| Crystal | Space group | Method | Result |
|---|---|---|---|
| EuNb8O14 | Pbam | DFT-r2SCAN | shortest Nb–O bond length 1.94 Å; shortest Eu–O bond length 2.66 Å |
| Li2Cu2NpSe4 | C2/m | DFT-r2SCAN | shortest Cu–Se bond length 2.43 Å; shortest Li–Se bond length 2.68 Å; shortest Np–Se bond length 2.82 Å |
| Sc6Ni2Cu | Immm | DFT-r2SCAN | nearest-neighbour Ni–Ni distance 2.27 Å; shortest Sc–Ni bond length 2.55 Å; shortest Sc–Cu bond length 2.76 Å |
| Zn2AlTe4 | P-42m | r2SCAN+rVV10 | shortest Al–Te bond length 2.62 Å; shortest Zn–Te bond length 2.63 Å |
| Ca5Au5Zn2 | C2/m | DFT-r2SCAN | shortest Au–Zn bond length 2.56 Å; nearest-neighbour Au–Au distance 2.87 Å; shortest Ca–Au bond length 3.05 Å; shortest Ca–Zn bond length 3.09 Å |
| Sr3Ga4Al7 | C2/m | DFT-r2SCAN | shortest Ga–Al bond length 2.61 Å; shortest Sr–Ga bond length 3.19 Å |
| Sc3FeRu2 | P4/mmm | DFT-r2SCAN | shortest Sc–Ru bond length 2.72 Å; shortest Sc–Fe bond length 2.80 Å |
| Zr2TiPd4As4 | Pm | DFT-r2SCAN | shortest Pd–As bond length 2.43 Å; shortest Zr–As bond length 2.66 Å; shortest Ti–As bond length 2.68 Å |